Simulation summary

Ru₂PtGa₄ (I4/mmm, no. 139)
functional: r2SCAN meta-GGA
shortest Pt–Ga distance: 2.59 Å
shortest Ru–Ga distance: 2.59 Å